{"compound": "Pb4C3Ge", "space_group": "P-4m2, tetragonal", "system": "B replacing C (site 1 of 2), doped with 8.33% boron", "method": "PBE+D3", "remark": "doubtful: the average over energy may be far from the value at the Fermi level itself, and can even change the other way", "DOS near E_F (about ±0.4 eV) [states/eV per atom]": 0.160}